DFT results

formula	symmetry	case	theory	remark	result
ScAl₂N₃	I4̄m2, tetragonal	+2% [001] uniaxial strain	LDA	-	computed E_g^dir 2.300 eV
ordered ZnIn₁.₅Ga₀.₅O₄	R3̄m, rhombohedral	-	PBEsol	-	ΔH_f -1.6 eV per atom
RhPt₅	C2/m, monoclinic	-	r2SCAN+SOC	-	D(E) averaged from about 0.2 eV below to about 0.2 eV above E_F 1.685 states/eV per atom
CaSnSe2	R-3m	-	BEEF-vdW	-	stiffness matrix element C13 31.80 GPa; stiffness matrix element C33 74.34 GPa; stiffness matrix element C44 35.54 GPa; ν_H 0.247; longitudinal sound velocity v_l (polycrystalline) 4.180 km/s; polycrystalline shear wave velocity 2.421 km/s
EuMg₂Ag	Cmcm, orthorhombic	-	PET-OMat-S (machine-learned potential)	-	average volume per atom 26 Å^3/atom
AuMnS₂	R3̄m, rhombohedral	in the unit cell of AuCoS₂	PBEsol	-	D(E) averaged from about 0.2 eV below to about 0.2 eV above E_F 0.285 states/eV per atom; ⟨v_F⟩ 2.111 10⁵ m/s; spin polarization around the Fermi energy -96.96 %; largest atomic spin magnetic moment 1.901 μ_B
FeCoAl₂	Fm3̄m, cubic	at a pressure of 5 GPa	PBEsol	without LO-TO splitting	highest phonon wavenumber at q = 0 (without LO–TO splitting) 385 cm^-1
ordered Cd₀.₂₅Zn₀.₇₅Te₀.₇₅Se₀.₂₅	Pmm2, orthorhombic	-	MS0	-	average volume per atom 28 Å^3/atom